rhombohedral K4P2Zn [R-3m] (+3% biaxial strain in the (0001) plane) was studied in B3LYP, where its calculated smallest direct gap equals 2.078 eV.
rhombohedral InO6ScY2 [R3] (-2% biaxial strain in the (10-10) plane) was studied in PBEsol, where its calculated smallest direct gap equals 3.961 eV.